DFT results

r²SCAN predicts that MnPd8 in I4/mmm has an electronic density of states near the Fermi level (within about 0.2 eV) of 0.857 states/eV per atom, a spin polarization near E_F of -30.22 % and a maximum local spin moment of 4.264 μB.
MVS gives SrSc2FeO6 in R-3 an electronic density of states near the Fermi level (within about 0.2 eV) of 0.513 states/eV per atom, a spin polarization near E_F of 100 % and a maximum local spin moment of 3.481 μB.
LDA (VWN) gives Ti₅Pt₄Au in P4/mmm, tetragonal an electronic density of states near the Fermi level (within about 0.2 eV) of 1.136 states/eV per atom.
r²SCAN predicts that HfTi2Se6 in C2/m (-1.6% biaxial strain in the (001) plane) has an electronic density of states near the Fermi level (within about 0.2 eV) of 0.071 states/eV per atom, an elastic strain energy of 3.195 meV/atom and a mean biaxial stress (tension positive) of -1.255 GPa.
HSE gives MnCu₃Te₄ in P4̄3m, cubic an electronic density of states near the Fermi level (within about 0.2 eV) of 0.421 states/eV per atom, a spin polarization near E_F of 21.73 % and a maximum local spin moment of 4.014 μB.
GGA-PBEsol gives LaZnAl in P6₃mc, hexagonal (sheared by +1.12% between the [112̄0] and [11̄00] axes) (remark: doubtful: the average over energy may be far from the value at the Fermi level itself, and can even change the other way) an electronic density of states near the Fermi level (within about 0.2 eV) of 0.268 states/eV per atom.
AM05 predicts that RhSn2 in I4/mcm (+2% biaxial strain in the (001) plane) has an electronic density of states near the Fermi level (within about 0.2 eV) of 0.386 states/eV per atom.
AM05 predicts that ZrNi₂Al₅ in I4/mmm, tetragonal has an electronic density of states near the Fermi level (within about 0.2 eV) of 0.308 states/eV per atom.
HSE predicts that WPd₃ in Pm3̄n, cubic has an electronic density of states near the Fermi level (within about 0.2 eV) of 0.276 states/eV per atom, a Voigt–Reuss–Hill shear modulus of 80.47 GPa, a VRH Young's modulus of 217.8 GPa, a C11 of 479.9 GPa, a C12 of 131.7 GPa and a C44 of 45.19 GPa.
r²SCAN predicts that Ru5Ge in Cmmm (+4.5% shear strain between [001] and [100]) has an electronic density of states near the Fermi level (within about 0.2 eV) of 1.055 states/eV per atom, an elastic strain energy of 17.22 meV/atom and a shear stress τ of 8.780 GPa.
GGA-PBEsol gives GdNiBi₂ in P4/nmm, tetragonal an electronic density of states near the Fermi level (within about 0.2 eV) of 0.717 states/eV per atom, a spin polarization near E_F of -15.56 % and a maximum local spin moment of 6.763 μB.
GGA-PBEsol gives AuPbBi in P3m1 (-1% biaxial strain in the (0001) plane) an electronic density of states near the Fermi level (within about 0.2 eV) of 0.478 states/eV per atom, an average Fermi velocity of 9.721 10⁵ m/s and a mean biaxial stress (tension positive) of -0.213 GPa.
r2SCAN+D3(BJ) gives Hf₂NbS₅Te in Cm, monoclinic an electronic density of states near the Fermi level (within about 0.2 eV) of 0.372 states/eV per atom.
SOGGA predicts that La₂Pd₃Au₄ in Fmmm, orthorhombic ((100) in-plane biaxial strain of -1%) has an electronic density of states near the Fermi level (within about 0.2 eV) of 0.408 states/eV per atom.
r²SCAN gives Zr₈MnNi in C2/m, monoclinic (-0.75% [010] uniaxial strain) an electronic density of states near the Fermi level (within about 0.2 eV) of 1.087 states/eV per atom, an elastic strain energy of 0.440 meV/atom and a uniaxial tensile stress (negative in compression) of -1.115 GPa.
r²SCAN predicts that ordered BaCuP₀.₅As₀.₅ in P6̄m2, hexagonal has an electronic density of states near the Fermi level (within about 0.2 eV) of 0.098 states/eV per atom.